Simulation summary

Within r2SCAN+U, CdCrF5 (#71) is found to have a formation energy per atom of -2.78 eV/atom.

Y3In (Pm-3m) was studied in r2SCAN, where its formation energy per atom equals -0.34 eV/atom.

Within r2SCAN, WRe2C (#62) is found to have a formation energy per atom of 0.16 eV/atom.

Within r2SCAN, RhZn2 (I41/amd) is found to have a formation energy per atom of -0.40 eV/atom.